{"formula": "Nb₂Mn₃Pt", "sg": "R3̄m", "case": "substitutional zinc impurity at the platinum site, 1-in-4 replacement", "xc": "mBEEF", "DOS near E_F (about ±0.4 eV) [states/eV per atom]": 0.980}
{"formula": "AuAg₂InSn", "sg": "Fmm2", "xc": "GGA-PBEsol", "DOS near E_F (about ±0.4 eV) [states/eV per atom]": 0.364}
{"formula": "Y₄C₂Te", "sg": "P2₁/m", "xc": "r²SCAN", "DOS near E_F (about ±0.4 eV) [states/eV per atom]": 0.465}
{"formula": "TaMo2S3Se3", "sg": "Cm", "case": "neutral Ta-on-Mo antisite (next to 1 S and 5 Se), 27-atom cell", "xc": "DFT-LDA", "DOS near E_F (about ±0.4 eV) [states/eV per atom]": 0.442}
{"formula": "SrCa₂Pt₈Pd", "sg": "C2/m", "case": "neutral palladium on the platinum site (7-fold site), calculated in a cell of 36 atoms", "xc": "HSE", "DOS near E_F (about ±0.4 eV) [states/eV per atom]": 0.470}
{"formula": "Co₂Au₁₀InSn₃", "sg": "Cm", "xc": "HSE", "DOS near E_F (about ±0.4 eV) [states/eV per atom]": 0.257, "spin polarization near the Fermi level [%]": -6.12, "max. atomic spin moment m_s [Bohr magnetons]": 1.981}
{"formula": "Ge₄Si₉C", "sg": "Cm", "case": "neutral silicon on the germanium site (next to 4 Si), calculated in a cell of 28 atoms", "xc": "GGA-PBEsol", "DOS near E_F (about ±0.4 eV) [states/eV per atom]": 0.079}
{"formula": "ordered Hf₀.₅Zr₀.₅S₁.₂₅Te₀.₇₅", "case": "substitutional phosphorus impurity at the sulfur site (site 3 of 5) in a sheet, 1-in-15 replacement", "xc": "GGA-PBEsol", "DOS near E_F (about ±0.4 eV) [states/eV per atom]": 0.159}
{"formula": "Y8C4Bi", "sg": "C2/m", "case": "neutral Y vacancy (site 2 of 4), 26-atom cell", "xc": "HSE", "DOS near E_F (about ±0.4 eV) [states/eV per atom]": 0.459}
{"formula": "Ti₃IrPdIn₃", "sg": "P6̄", "case": "substitutional zirconium impurity at the titanium site, 1-in-9 replacement", "xc": "DFT-LDA", "DOS near E_F (about ±0.4 eV) [states/eV per atom]": 0.704}
{"formula": "ordered ScHf₀.₅Zr₂Ti₀.₅", "sg": "P4/mmm", "xc": "r²SCAN+D3(BJ)", "DOS near E_F (about ±0.4 eV) [states/eV per atom]": 1.407}
{"formula": "Mo₃VS₆Se₂", "sg": "Pm", "xc": "r²SCAN+D3(BJ)", "DOS near E_F (about ±0.4 eV) [states/eV per atom]": 0.302}
{"formula": "Ir8In", "sg": "I4/mmm", "case": "Cu substituting for Ir (next to 2 In and 10 Ir), 1 in 24", "xc": "DFT-LDA", "DOS near E_F (about ±0.4 eV) [states/eV per atom]": 1.129}
{"formula": "ZrS", "sg": "P4/nmm", "case": "substitutional silver impurity at the zirconium site, 1-in-16 replacement", "xc": "GFN1-xTB (tight binding)", "DOS near E_F (about ±0.4 eV) [states/eV per atom]": 2.314}
{"formula": "Y₄InSnC₂", "sg": "P6̄m2", "case": "substitutional germanium impurity at the indium site, 1-in-4 replacement", "xc": "GGA-PBEsol", "DOS near E_F (about ±0.4 eV) [states/eV per atom]": 0.517}
{"formula": "ScW₂Al₄", "sg": "I4/mmm", "case": "substitutional tin impurity at the aluminum site, 1-in-16 replacement", "xc": "r²SCAN", "DOS near E_F (about ±0.4 eV) [states/eV per atom]": 0.440}
{"formula": "Ca₅Pt₂", "sg": "P1̄", "xc": "GGA-PBEsol", "DOS near E_F (about ±0.4 eV) [states/eV per atom]": 0.543}
{"formula": "TiMo5Al2", "sg": "P-4m2", "case": "Si substituting for Al, 1 in 8", "xc": "r²SCAN", "DOS near E_F (about ±0.4 eV) [states/eV per atom]": 0.545}
{"formula": "Sr₂IrAuIn₄", "sg": "Amm2", "case": "neutral gold monovacancy, calculated in a cell of 32 atoms", "xc": "r²SCAN+D3(BJ)+SOC", "DOS near E_F (about ±0.4 eV) [states/eV per atom]": 0.469}
{"formula": "Ni₃Cu₃Al₂", "sg": "P3m1", "case": "substitutional tin impurity at the aluminum site (next to 6 Al and 6 Cu), 12.5% Sn-doped", "xc": "r²SCAN", "DOS near E_F (about ±0.4 eV) [states/eV per atom]": 0.614, "spin polarization near the Fermi level [%]": -44.97, "cell spin magnetic moment [Bohr magnetons]": 6.761, "max. atomic spin moment m_s [Bohr magnetons]": 0.790}
{"formula": "VCrB2", "sg": "Amm2", "case": "Mo substituting for V, 1 in 7", "xc": "rev-vdW-DF2", "DOS near E_F (about ±0.4 eV) [states/eV per atom]": 0.557}
{"formula": "Zr₂Al₃", "sg": "Fdd2", "case": "substitutional nickel impurity at the aluminum site (10-fold site), 1-in-18 replacement", "xc": "r²SCAN+SOC", "DOS near E_F (about ±0.4 eV) [states/eV per atom]": 0.593}
{"formula": "Ta₃WS₆Te₂", "sg": "P1", "xc": "r²SCAN+D3(BJ)", "DOS near E_F (about ±0.4 eV) [states/eV per atom]": 0.492}
{"formula": "Pb₂VO₄", "sg": "I4/mmm", "xc": "r²SCAN", "DOS near E_F (about ±0.4 eV) [states/eV per atom]": 0.240, "spin polarization near the Fermi level [%]": 97.80, "max. atomic spin moment m_s [Bohr magnetons]": 0.918}
{"formula": "La₈GeSe₄S₃", "sg": "R3̄m", "case": "neutral selenium monovacancy (site 1 of 2), calculated in a cell of 32 atoms", "xc": "r²SCAN+D3(BJ)", "DOS near E_F (about ±0.4 eV) [states/eV per atom]": 0.527}
{"formula": "NbMo₃S₇Se", "sg": "Pm", "case": "substitutional chromium impurity at the molybdenum site (next to 6 S), 1-in-6 replacement", "xc": "vdW-DF-cx", "DOS near E_F (about ±0.4 eV) [states/eV per atom]": 0.315, "spin polarization near the Fermi level [%]": -10.06, "cell spin magnetic moment [Bohr magnetons]": 0.540, "max. atomic spin moment m_s [Bohr magnetons]": 0.582}
{"formula": "Ti₄Ta₃MoC₆", "sg": "P1", "xc": "HSE", "DOS near E_F (about ±0.4 eV) [states/eV per atom]": 0.285, "ΔH_mix relative to Ti₂Ta₂C₃ (C2/m) and Ti₂Mo₂C₃ (C2/m) [meV/atom]": 2.889}
{"formula": "ordered Mg₀.₇₅Zn₀.₂₅Pt", "sg": "C2/m", "case": "substitutional indium impurity at the magnesium site (next to 8 Pt and 4 Zn), 1-in-12 replacement", "xc": "DFT-LDA", "remark": "doubtful", "DOS near E_F (about ±0.4 eV) [states/eV per atom]": 0.244}
{"formula": "Ir₃PtCu₄", "sg": "C2/m", "case": "substitutional gold impurity at the copper site (next to 6 Cu and 6 Ir), 1-in-16 replacement", "xc": "vdW-DF2", "DOS near E_F (about ±0.4 eV) [states/eV per atom]": 1.089}
{"formula": "Sc₅Ge₂Te₂", "sg": "Cmce", "case": "neutral tellurium monovacancy, calculated in a cell of 36 atoms", "xc": "HISS", "DOS near E_F (about ±0.4 eV) [states/eV per atom]": 0.663}
{"formula": "Sr2AgGa4Ge3", "sg": "C222", "case": "Al substituting for Ge (4-fold site), 1 in 9", "xc": "GGA-PBEsol", "DOS near E_F (about ±0.4 eV) [states/eV per atom]": 0.305}
{"formula": "1T-PtSe2", "sg": "P-3m1", "case": "Sn substituting for Pt, 1 in 9", "xc": "HSE12s", "DOS near E_F (about ±0.4 eV) [states/eV per atom]": 0.042}